First-principles data

hexagonal BN, defect pair of a C atom occupying a B lattice site and an Al atom occupying a B lattice site (CB–AlB), at the measured lattice, charge 0, spin 1/2, about C1 symmetry, nucleus: N with 1 C at 1.40 Å and 2 B at 1.43 to 1.46 Å, 1.4 Å from the atom with the most spin by r2SCAN on HSE06 geometries (remark: in a test radical the isotropic part was over 25% off the all-electron value) → a_iso(¹⁴N) -0.21 MHz, ¹⁴N anisotropic hyperfine constant b (A∥ = a + 2b) 1.51 MHz